{"compound": "TiNbRu4Al2", "space_group": "P4/mmm, No. 123", "system": "2/2 superlattice", "method": "PW91", "remark": "doubtful: the k-mesh, or the interpolation on it, may be too coarse", "N(E) within ~0.4 eV of E_F [states/eV per atom]": 0.452}
{"compound": "PtAu", "space_group": "P4/mmm, No. 123", "system": "1/1 superlattice", "method": "WC", "remark": "doubtful", "N(E) within ~0.4 eV of E_F [states/eV per atom]": 0.810}
{"compound": "HfTiCN", "space_group": "P-6m2, No. 187", "system": "4/4 superlattice", "method": "RPBE", "N(E) within ~0.4 eV of E_F [states/eV per atom]": 0.256}
{"compound": "ZrTiSiGe", "space_group": "Pm", "method": "r2SCAN+rVV10", "N(E) within ~0.4 eV of E_F [states/eV per atom]": 0.351}
{"compound": "B2 LiMg", "space_group": "Pm-3m", "method": "DFT-PBE", "N(E) within ~0.4 eV of E_F [states/eV per atom]": 0.411, "shear modulus (VRH average) [GPa]": 16.91, "aggregate Young's modulus Y (VRH) [GPa]": 41.57, "elastic stiffness c11 [GPa]": 35.90, "elastic stiffness c12 [GPa]": 20.46, "elastic stiffness c44 [GPa]": 28.38}
{"compound": "Zr2CS MAX phase", "method": "DFT (LDA)", "N(E) within ~0.4 eV of E_F [states/eV per atom]": 0.243}
{"compound": "TiSnS2Te2", "space_group": "P3m1, No. 156", "method": "PBE+D3(BJ)", "N(E) within ~0.4 eV of E_F [states/eV per atom]": 0.462}
{"compound": "K2La2BiSb", "space_group": "Pmm2, No. 25", "system": "2/2 superlattice", "method": "DFT-PBEsol", "N(E) within ~0.4 eV of E_F [states/eV per atom]": 0.669}
{"compound": "MoWB4", "space_group": "P-6m2, No. 187", "system": "2/2 superlattice", "method": "DFT-PBE", "N(E) within ~0.4 eV of E_F [states/eV per atom]": 0.267}
{"compound": "Sr2N", "space_group": "R-3m", "method": "DFT-PBEsol", "N(E) within ~0.4 eV of E_F [states/eV per atom]": 0.338}
{"compound": "Sn", "space_group": "P63/mmc, No. 194", "method": "DFT-PBEsol", "remark": "doubtful", "N(E) within ~0.4 eV of E_F [states/eV per atom]": 0.568}
{"compound": "Nb2NO", "space_group": "R-3m, No. 166", "method": "DFT-r2SCAN", "N(E) within ~0.4 eV of E_F [states/eV per atom]": 0.513}
{"compound": "HfZrN2", "space_group": "P-6m2, No. 187", "method": "TPSS", "N(E) within ~0.4 eV of E_F [states/eV per atom]": 0.245}
{"compound": "anti-CdI2-type Ag2F", "method": "PW91", "N(E) within ~0.4 eV of E_F [states/eV per atom]": 0.121}
{"compound": "TiNbC", "space_group": "P3m1, No. 156", "method": "RPBE", "N(E) within ~0.4 eV of E_F [states/eV per atom]": 0.799}
{"compound": "PbSiCSn", "space_group": "Pmn21, No. 31", "method": "DFT-PBEsol", "N(E) within ~0.4 eV of E_F [states/eV per atom]": 0.353}
{"compound": "ZrHfCN", "space_group": "P4/mmm, No. 123", "method": "DFT-PBEsol", "N(E) within ~0.4 eV of E_F [states/eV per atom]": 0.238, "shear modulus (VRH average) [GPa]": 196.1, "aggregate Young's modulus Y (VRH) [GPa]": 470.6, "elastic stiffness c11 [GPa]": 514.8, "elastic stiffness c12 [GPa]": 163.7, "elastic stiffness c13 [GPa]": 107.7}
{"compound": "Pd2GeSi", "space_group": "Pmn21, No. 31", "method": "revPBE", "N(E) within ~0.4 eV of E_F [states/eV per atom]": 0.283}
{"compound": "Al2Ga2N2PAs", "space_group": "Pm", "system": "3 + 3 superlattice", "method": "DFT-r2SCAN", "N(E) within ~0.4 eV of E_F [states/eV per atom]": 0.084}
{"compound": "CoPt2Ni", "space_group": "Pmmm, No. 47", "method": "DFT-r2SCAN", "N(E) within ~0.4 eV of E_F [states/eV per atom]": 0.939, "spin polarization around the Fermi energy [%]": -61.23, "largest local magnetic moment (spin contribution) [μ_B]": 2.163}
{"compound": "HfV2TiSi8", "space_group": "Amm2", "method": "DFT-PBEsol", "N(E) within ~0.4 eV of E_F [states/eV per atom]": 0.511}
{"compound": "TaWCN", "space_group": "P3m1", "system": "2 + 2 superlattice", "method": "SCAN", "N(E) within ~0.4 eV of E_F [states/eV per atom]": 0.298}
{"compound": "NbMoSe2S2", "space_group": "Pm, No. 6", "system": "2/2 superlattice", "method": "optB88-vdW", "N(E) within ~0.4 eV of E_F [states/eV per atom]": 0.483}
{"compound": "Au3CuSn2Sb2", "space_group": "P2, No. 3", "system": "2/2 superlattice", "method": "DFT-PBEsol", "N(E) within ~0.4 eV of E_F [states/eV per atom]": 0.403}